Simulation summary

TiMoH (space group Cm), -3% uniaxial strain along [001]
functional: WC
density of states within about 0.2 eV of the Fermi level: 0.709 states/eV per atom
mean Fermi velocity: 3.600 10⁵ m/s

WGeSi (space group Cmcm, #63), biaxially strained by +1% in the (010) plane
functional: PBE
remark: doubtful
density of states within about 0.2 eV of the Fermi level: 0.171 states/eV per atom